crystal & space group & method & formation energy [eV/atom] \\
\hline
CrTiCAs & R3m & PBEsol & -0.51 \\
Pd2GeSi & Pmc21 & PBEsol & -0.53 \\
LaBaAlTiO6 & F-43m & MACE-MPA-0 (machine-learned potential) & -3.28 \\
Sn3C5 & P-43m & r2SCAN & 1.15 \\